crystal, system, theory, remark, result
Ru(acac)(CO)2* dissociation on Ru(10-15) (forming Ru(CO)2* + acac*), acac: acetylacetonate, rev-vdW-DF2, this method puts whole depositions too far uphill, ΔE_r (each adsorbed species calculated separately) -0.51 eV
the reaction SiH2F* → SiHF* + H* on Si-terminated tetragonal WSi2(112), -, optB88-vdW//rev-vdW-DF2, not checked against measurements; the surface itself rearranges, ΔE_r (each adsorbed species calculated separately) -0.31 eV
clean AlN(0001)-2×2 with Al adatoms, "reaction Al(CH3)3(g) → Al(CH3)2* + CH3* (dissociative adsorption; Al(CH3)2 goes to the Al rest atom and CH3 to the Al adatom) at an adatom and the nearest rest atom (bare Al and bare Al), 1.00 nm² cell", HSE06-D3(BJ)//r2SCAN+rVV10, not checked against measurements, reaction energy ΔE (separated reactants → product) -2.88 eV
porous organosilicate glass (SiCOH) with two methyl groups to three Si (modelled as Si27C18O45H54), "reaction Si-CH3 + H2O → Si-OH + CH4 of one molecule with one Si-CH3 bond, mean over 3 typical bonds", PBE0-D3(BJ) on r2SCAN+rVV10 geometries, the same calculation in r2SCAN+rVV10 missed its lab check on reaction energies; the glass is a bond-switching model, "reaction energy (relative to the gas-phase molecule and pristine glass, by-product in the gas phase, negative if exothermic) -1.03 eV"